Calculated properties

crystal, symmetry, method, TD-DFT reflectivity R at λ = 58.4 nm [%], TD-DFT reflectivity R at λ = 30.4 nm [%], TDDFT absorption depth at 58.4 nm [nm], TDDFT absorption depth at 30.4 nm [nm]
VS2, I-42d, DFT (r2SCAN), 11.3, 0.07, 14.9, 103.3
SiB2S3, "Im-3, No. 204", DFT (r2SCAN), 8.5, 0.23, 17.2, 247.2
CrRuB8, "Fdd2, No. 43", DFT (r2SCAN), 36.6, 1.18, 6.3, 30.6
Re8RuOs, "Amm2, No. 38", DFT (r2SCAN), 47.6, 0.35, 3.9, 34.1
NbRuB, "Pmma, No. 51", DFT (r2SCAN), 30.9, 3.16, 5.9, 7.9
W5B2C4, P63/mmc, DFT (r2SCAN), 42.3, 0.51, 5.0, 18.9
Re8OsPt, Pm, DFT (r2SCAN), 45.8, 0.45, 3.9, 29.0